DFT results

ωB97X-D3(BJ) predicts that gaseous MoO2(NMe2)2 (name: bis(dimethylamido)dioxomolybdenum) has a Hirshfeld charge on the Mo atom of 0.90 e, a Hirshfeld charge on each O atom of -0.39 e and a Hirshfeld charge on each dimethylamido ligand of -0.06 e.
DFT (r2SCAN) gives O interstitial in amorphous InGaZnO4 (cooling rate 270 K/ps) (at a site where it rests at charge 0 as a peroxide ion, with O bonded to Ga at 2.10 Å, In at 2.19 Å, Ga at 2.28 Å, and O bonded to In at 2.22 Å, In at 2.24 Å, Fermi level at the conduction band minimum, against ½O2) (remark: a learned potential made the glass; not checked against measurements, and a related check on crystals missed; one site in one model) a formation energy (charge 0) of 0.82 eV.
r2SCAN ΔSCF on r2SCAN+rVV10 geometries predicts that a surface O atom (bonded to 2 H and Zn; donating an H bond to Cl, donating an H bond to O; 0.7 Å above the adsorbate-free surface's top heavy atom) beside reacted SiCl4 (split into Cl3Si (on O) and Cl (on Zn)) on ZnO(0001) (wurtzite, hydroxylated, 5.6 bridging OH/nm²) (areal coverage of 0.92 per square nanometer) (remark: its lab check passed, but had no case like this; the slab has an unscreened polarization field; other products may be lower) has a final-state (screening) part of the O 1s shift (relative to the substrate's own line) of 1.84 eV.
r2SCAN ΔSCF on r2SCAN+rVV10 geometries predicts that a Si atom (in C3H9Si; bonded to 3 C, and to Ru of the surface) of the adsorbed product of the step SiMe3(NMe2) → SiMe3* + NMe2* on bare Ru(0001) surface (areal coverage of 0.99 per square nanometer) (remark: not checked against measurements; the product may have lower forms) has a core-level Si 2p3/2 binding-energy shift (relative to Si bonded to N and 3 C in gaseous SiMe3(NMe2), after adding the adsorbate-free surface's work function) of -1.77 eV, an initial-state part of the Si 2p3/2 shift (relative to Si bonded to N and 3 C in gaseous SiMe3(NMe2), after adding the adsorbate-free surface's work function) of 0.90 eV and a final-state (screening) part of the Si 2p3/2 shift (relative to Si bonded to N and 3 C in gaseous SiMe3(NMe2), after adding the adsorbate-free surface's work function) of -2.67 eV.
scalar-relativistic LDA gives an isolated pair of neutral Li and Be atoms (lowest electronic state found, relative to the separate atoms) (remark: not checked against measurements) an interaction energy (0.25 Å apart) of 259.7 eV, an interaction energy (0.3 Å apart) of 184.1 eV, an interaction energy (0.35 Å apart) of 133.1 eV, an interaction energy (0.4 Å apart) of 97.71 eV, an interaction energy (0.45 Å apart) of 72.76 eV and an interaction energy (0.5 Å apart) of 54.96 eV.
DFT (r2SCAN) gives Mo on Li's site in ferroelectric LiNbO3 (space group R3c) a distance from the Mo atom to its nearest neighbour, O (charge +5) of 1.82 Å, a displacement of the Mo atom from the lattice site (charge +5) of 0.05 Å, a distance from the Mo atom to its nearest neighbour, O (charge +4) of 1.81 Å, a displacement of the Mo atom from the lattice site (charge +4) of 0.09 Å, a distance from the Mo atom to its nearest neighbour, O (charge +3) of 1.93 Å and a displacement of the Mo atom from the lattice site (charge +3) of 0.11 Å.
r2SCAN+rVV10 on rescaled rev-vdW-DF2 geometries gives a single As-for-Ti substitution 4.0 Å under the terminating Al plane of Al3Ti(110) (As does not stay on-site when relaxed) (remark: the same calculation in rev-vdW-DF2 missed its lab check on pure metals) a substitution energy (As taken from gaseous AsH3 minus 3/2 H2, Ti returned to solid Ti) of 1.44 eV.
optB88-vdW//r2SCAN+rVV10 gives bis(cyclopentadienyl)dihydridomolybdenum adsorbed on a full inhibitor layer of acetic acid (bound by AcOH + OH* → C2H3O2* + H2O; 5.4 per nm²), less one molecule per cell, on a-Al2O3 slab with 7.2 surface OH per nm² (1.11 nm² supercell) (remark: not checked against measurements; one patch of a glass that a learned potential made; the reference layer relaxed to a lower form; the slab has a lower form) a molecular adsorption energy (negative if bound) of -0.98 eV.
LDA on r2SCAN+rVV10 geometries predicts that a free-standing (112) film of 8 cation layers cut from tetragonal (P42/nmc) ZrO2 (indexed on a 3.6 × 3.6 × 5.2 Å cell, with 1 H2O taken up on each face per 37 Å² cell) (remark: not checked against measurements; it may have no barrier to the lower form; sensitive to the arrangement of H; only metastable) has a magnitude of the difference between its faces' vacuum levels of 0.01 eV.
transition-state theory on rev-vdW-DF2//r2SCAN+rVV10 gives the reaction AlMe3 → AlMe2* + Me* (AlMe3 = trimethylaluminium) on OH-covered Cu2O(100) (5.6 bridging OH per nm²), a model for native Cu oxide (at a gas pressure of 10 Pa, in a 1.43 nm² simulation cell) (remark: this method missed its lab check on sticking probabilities; the saddle covers only part of the step; with estimated vibrations) a log10 of the rate constant of the reaction from the adsorbed state in s⁻¹ (250 °C) of 2.8.
DFT (r2SCAN) predicts that w-AlN ((0001)-oriented film, ε = -1% (biaxial), monodomain) (remark: not checked against measurements) has a piezoelectric constant d33,f of a clamped film (along its normal) of 3.13 pm/V.
DFT-PBEsol gives the jump of one solute Ni atom into a neighboring Ag vacancy in Ag (space group Fm-3m) (2.9 Å jump with fractional vector 0, 0.5, 0.5) (remark: not checked against measurements; not relaxed in its magnetic state) an energy barrier of 0.89 eV.
HISS gives S on O's site next to a vacancy of O in α-quartz SiO2 (space group P3221) (net spin 1 μB at charge -1 and 0 μB at charge -2, in a metastable form at charge -2) (remark: the same atoms are lower as another defect; such values missed their lab check) an emission width at 0 K (hole capture at charge -2) of 0.69 eV.
TASK on r2SCAN geometries gives Si3Ge (P-4m2) with Ga on 4.17% of the Si sites (1.5×10²¹ cm⁻³) (ordered alloy, periodic array of neutral dopants, site beside 2 Si and 2 Ge, at the undoped r2SCAN lattice, site symmetry mm2, no spin-orbit coupling) (remark: not checked against measurements; another form is close in energy, and other methods may prefer it) a band velocity relative to the undoped band's (corrected for the array's band folding, at the Fermi surface) of 1.01, a spectral weight kept by the unfolded band (at the Fermi surface) of 81 %, a share of the band on Ga (at the Fermi surface) of 8.7 % and a share of the band on the replaced atom before doping (at the Fermi surface) of 2.8 %.
LC-ωPBE-D3(BJ)/SMD//B3LYP-D4 gives the solution-phase reaction CH3C(O)OOH + SiH2F(GeH3) → CH3COOH + SiH2F(OGeH3) (solvent: water) (purely implicit solvation in pure water, undissociated molecules at 1 M) (remark: checked against only a few measurements) a Gibbs energy of reaction at 25 °C of -462.1 kJ/mol.
HSE06 on r2SCAN+rVV10 geometries gives barium-doped HfO2 in the polar Pca2_1 phase, Ba on 3.12% of cation sites with compensating V_O on 1.56% of O sites ((111) epitaxial film, +1% biaxial strain, alloy modeled by one Hf31BaO63 SQS, polarization reversal of 32 formula units along the lowest path found without constraints) a calculated band gap (at the transition state) of 5.72 eV.